DFT results

Q: What does DD-PBE0 on HSE06 geometries give for the Re<sub>Ga</sub> defect in beta-gallium sesquioxide (charge +2, spin 1, on the Ga site with 6 O at a mean 2.00 Å, about C1 symmetry, nucleus: Ga with 4 O at 1.81 to 1.92 Å, 3.41 Å from the atom with the most spin) (remark: the isotropic part lacks core polarization)?
A: The isotropic ⁶⁹Ga hyperfine coupling a is 30.8 MHz and the axial ⁶⁹Ga hyperfine coupling b (A∥ = a + 2b) is 2.11 MHz.

Task: estimate the PBEsol on HSE06 geometries result for As on N's site next to Fe on Ga's site in wurtzite GaN (space group P63mc) (charge +2, spin 5/2, about Cs symmetry, nucleus: Ga with 3 N at 1.89 to 1.90 Å and 1 As at 2.42 Å, 4.0 Å from the atom with the most spin, mean of 2 alike) (remark: a state with opposed spins is lower; not HSE06's ground state; not a gapped ground state in this method; the isotropic part lacks core polarization).
Answer: isotropic ⁶⁹Ga hyperfine coupling a -5.49 MHz and axial ⁶⁹Ga hyperfine coupling b (A∥ = a + 2b) 2.98 MHz

Q: What does HSE06 hybrid DFT give for the Au<sub>Si</sub>–Ga<sub>Si</sub> pair in c-elemental silicon (charge 0, spin 1, about C3v symmetry, nucleus: Ga with 3 Si at 2.39 Å and 1 Au at 2.66 Å, part of the defect, 2.66 Å from the atom with the most spin) (remark: the ground state is unsure; the isotropic part lacks core polarization)?
A: The isotropic ⁶⁹Ga hyperfine coupling a is -25.8 MHz and the axial ⁶⁹Ga hyperfine coupling b (A∥ = a + 2b) is -1.92 MHz.

Q: What does r2SCAN on HSE06 geometries give for the Ga<sub>As</sub>–Ga<sub>As</sub> pair in zinc-blende gallium monoarsenide (space group F-43m, #216) (charge +1, spin 1/2, about Cs symmetry, nucleus: Ga with 4 As at 2.44 to 2.45 Å, 5.72 Å from the atom with the most spin, mean of 2 alike) (remark: the ground state is unsure; the isotropic part lacks core polarization; in a test radical the isotropic part was over 25% off the all-electron value)?
A: The isotropic ⁶⁹Ga hyperfine coupling a is 26.4 MHz and the axial ⁶⁹Ga hyperfine coupling b (A∥ = a + 2b) is 7.54 MHz.